Simulation summary

hexagonal ScTaCo4Ga2 in P-6m2 / PBEsol / net magnetization 0.08 μ_B/atom
hexagonal LuNi5 in P6/mmm, under uniaxial strain of +3% in the [0001] direction, other dimensions fixed / r2SCAN / net magnetization 0.31 μ_B/atom
Mn4PtPd2Ni3 in P4mm / BLYP / net magnetization 1.72 μ_B/atom
trigonal BaRhBiO6 in P-31c / r2SCAN / net magnetization 0.22 μ_B/atom
Ta4Co7Ag in R-3m / r2SCAN / net magnetization 0.96 μ_B/atom
tetragonal Pb4MnSe4Te in I-4 / r2SCAN / net magnetization 0.50 μ_B/atom
triclinic MnPd4Cu in P-1 / r2SCAN / net magnetization 0.00 μ_B/atom
tetragonal Fe5Pt4Ni in P4/mmm / HSE06 / net magnetization 1.93 μ_B/atom
tetragonal TiFe2Al in P4/mmm / LDA / net magnetization 0.06 μ_B/atom; vs lab value: TiFe2Al (phase not stated): saturation moment per atom 0.0275 μB (4.2 K)
cubic Mn8O in Fm-3m / r2SCAN (remark: doubtful: the cell isn't fully relaxed) / net magnetization 3.29 μ_B/atom
MnRhCoAl in F-43m / HSE06 / net magnetization 1.24 μ_B/atom
hexagonal Co4PdPt3 in P-6m2 / PBEsol+SOC / net magnetization 1.09 μ_B/atom
tetragonal VAu5As in P4/mmm / HSE12 (remark: not the ground state; doubtful: the cell isn't fully relaxed) / net magnetization 0.48 μ_B/atom
Sr3NiNb2O9 in P-3m1 / HSE03 / net magnetization 0.13 μ_B/atom
cubic NbCu7 in Fm-3m / MVS / net magnetization 0.25 μ_B/atom
tetragonal Fe2PtNi9 in P4/mmm / v2-sregTM / net magnetization 1.00 μ_B/atom
Ba6Ni5O15 in R32 / PBEsol / net magnetization 0.08 μ_B/atom
orthorhombic Fe5Al3 in Cmmm, +0.75% uniaxial deformation along [001] / HISS (remark: doubtful: the cells may be in different spin or electronic states, so their differences needn't come from the stated change) / net magnetization 1.51 μ_B/atom
trigonal SrRuTeO6 in P312 / SCAN / net magnetization 0.22 μ_B/atom
SrAu3Ni2 in P6/mmm / vdW-DF-cx / net magnetization 0.00 μ_B/atom
tetragonal URh2Ge2 in P4/nmm / LDA (remark: not the ground state) / net magnetization 0.30 μ_B/atom
CuRuBr6 in C2/m / vdW-DF2 / net magnetization 0.26 μ_B/atom
MoRuIrO6 in P3m1, -3.6% biaxial strain in the (0001) plane, other dimensions held / HSE06 / net magnetization 0.20 μ_B/atom
tetragonal WFe2Ni in P4/mmm, biaxially strained by +1.6% in the (001) plane / PBEsol / net magnetization 0.40 μ_B/atom